RPBE on r²SCAN geometries run on OsAl in Pm-3m, cubic, Ni impurity, rich limits from the elemental reference phases or the onset of spontaneous vacancy formation, neglecting secondary compound phases (remark: the same calculation in r2SCAN missed its lab check; this route is in doubt) finished: equilibrium activation energy for diffusion by the Os vacancy mechanism, relative to its most stable site (Os-rich limit) = 3.96 eV, Q (V_Al mechanism, equilibrium, Os-rich, from the most stable site) = 6.72 eV, Q (V_Os mechanism, equilibrium, Al-rich, from the most stable site) = 3.24 eV, equilibrium activation energy for diffusion by the Al vacancy mechanism, relative to its most stable site (Al-rich limit) = 8.90 eV